Calculated properties

- AgBiO$_{2}$ (Pca2$_{1}$, #29): HSE06+D3 E$_{f}$ -0.7 eV/atom
- CuZn$_{2}$Au$_{3}$Si$_{2}$Te$_{8}$(101) (P-4, #81): r²SCAN surface energy γ 0.2 J/m²
- Mg$_{6}$WO$_{8}$ (Cmmm, #65): HSE06 calculated smallest direct gap 1.86 eV
- MgSeO4 (Imma): a calculation of effective masses (r2SCAN on HSE06's structure, without spin-orbit coupling) (remark: or more) largest principal effective mass of holes 50 mₑ